Computed values

1. NiTi (space group Pnma): r²SCAN+rVV10 density of electronic states g(E) within roughly 0.2 eV on either side of the Fermi level 0.744 states/eV per atom
2. Co3CuNi3 (space group R3m), Pd_Co center (next to 9 Co and 3 Ni), 16.7% Pd-doped: BEEF-vdW density of electronic states g(E) within roughly 0.4 eV on either side of the Fermi level 1.123 states/eV per atom, spin polarization ratio near the Fermi energy -64.84 %, net spin magnetization integrated over the cell 11.91 Bohr magnetons, largest atomic spin magnetic moment 1.718 Bohr magnetons
3. Pd2SiY (space group P6_3/mmc), (10-10) surface plane, 14.7-Å-thick slab: r²SCAN+D3(BJ)-ATM computed bandgap 0.00 eV
4. Ni2Ge (space group P63/mmc), Sb substituting for Ge, 1 in 12: PBEsol substitutional energy 0.86 eV
5. CaSnN2 (space group I-42d), neutral N vacancy, 32-atom cell, from the pure elements: r²SCAN+SOC (remark: doubtful: it includes the strain energy of another functional's geometry) ΔE_f 1.95 eV
6. PtSSe3Zr, Sn_Zr center in a sheet, 1-in-6 replacement: HSE06 (remark: doubtful) IP 6.05 eV
7. As3P12Sb (space group R3m): HSE06+D3(BJ) density of electronic states g(E) within roughly 0.4 eV on either side of the Fermi level 0.133 states/eV per atom
8. InGa3As3Sb (space group P3m1): r²SCAN unit cell dimension a 4.160 Å, length of lattice vector c 13.74 Å
9. CoNi4Pt2, film, in (100) orientation,, ca. 8 Å thick, in the ordered crystal's own setting, outermost Pt sites occupied by Au: r²SCAN (remark: doubtful: the cell isn't fully relaxed) density of electronic states g(E) within roughly 0.2 eV on either side of the Fermi level 1.106 states/eV per atom, spin polarization ratio near the Fermi energy -72.15 %, largest atomic spin magnetic moment 2.059 Bohr magnetons
10. Ta3Cu (space group Pm-3n), neutral Ta-on-Cu antisite, 32-atom cell, Ta-rich: r²SCAN+SOC ΔE_f -0.36 eV
11. AuBe12 (space group I4/mmm): optB88-vdW density of electronic states g(E) within roughly 0.4 eV on either side of the Fermi level 0.233 states/eV per atom
12. C4NbTa3 (space group R-3m), Ti_Ta center (site 3 of 3), 16.7% Ti-doped: r²SCAN density of electronic states g(E) within roughly 0.4 eV on either side of the Fermi level 0.305 states/eV per atom